{"formula": "Cs1 F6 P1", "sg": "F-43m, #216", "xc": "HSE", "calculated electronic band gap [eV]": 9.55}
{"formula": "Cu1 Fe2 H1 K2 S4", "sg": "Aem2, #39", "xc": "HSE", "calculated electronic band gap [eV]": 2.50}
{"formula": "Li2MgHfO4", "sg": "I-4m2", "xc": "HSE", "calculated electronic band gap [eV]": 5.25}
{"formula": "Mo1 O7 V2", "sg": "P-1, #2", "xc": "r²SCAN+U+rVV10", "calculated electronic band gap [eV]": 0.13}
{"formula": "Ca1 Fe2 O4", "sg": "P21, #4", "xc": "HSE", "calculated electronic band gap [eV]": 4.60, "experimental value": "Ca1 Fe2 O4 (orthorhombic, Pnma): band gap = 1.9 eV"}
{"formula": "tetragonal scheelite BiVO4", "xc": "an optimally tuned hybrid with spin-orbit coupling", "calculated electronic band gap [eV]": 3.18}
{"formula": "Ag1 Cs1 Sn2", "sg": "Fd-3m, #227", "xc": "HSE", "calculated electronic band gap [eV]": 0.00}
{"formula": "γ-CuBr", "xc": "HSE", "calculated electronic band gap [eV]": 2.20, "experimental value": "band gap = 3.08 eV (γ, 0 K, direct)"}
{"formula": "Ni2O(SO4)2·9H2O", "sg": "P1, #1", "xc": "r²SCAN+rVV10", "calculated electronic band gap [eV]": 0.26}
{"formula": "O9 Sb2 Sr4", "sg": "P321, #150", "xc": "GW (G0W0 from r²SCAN)", "calculated electronic band gap [eV]": 5.65}
{"formula": "As2 Nb1 Ti1", "sg": "P21/m, #11", "xc": "r²SCAN", "calculated electronic band gap [eV]": 0.00}
{"formula": "Cs2BaTiSe5", "sg": "Pnma", "xc": "HSE", "calculated electronic band gap [eV]": 2.17}
{"formula": "GeAs2S", "sg": "R3m", "xc": "HSE", "calculated electronic band gap [eV]": 0.00}
{"formula": "LiLuScTaO6", "sg": "Pc", "xc": "r²SCAN", "calculated electronic band gap [eV]": 4.42}
{"formula": "N2 O7 Pt1", "sg": "P42, #77", "xc": "r²SCAN+rVV10", "calculated electronic band gap [eV]": 0.92}
{"formula": "La10Co7Ga3", "sg": "Pmc21", "xc": "r²SCAN", "calculated electronic band gap [eV]": 0.00}